Calculated properties

r²SCAN with independent particles and HSE06's gap, at 470 nm predicts that monoclinic double perovskite Sr2DyTaO6 (gap: HSE06, wavelength: 470, thickness: 500) (remark: 4f levels left out) has a refractive index at 470 nm, if that lies below the direct gap of 2.015 and a birefringence at 470 nm, if that lies below the direct gap of 0.011. r²SCAN with independent particles and HSE06's gap, at 470 nm gives Ruddlesden-Popper barium orthostannate (space group I4/mmm) (gap: HSE06, wavelength: 470, thickness: 500) a refractive index at 470 nm, if that lies below the direct gap of 1.998 and a birefringence at 470 nm, if that lies below the direct gap of 0.042.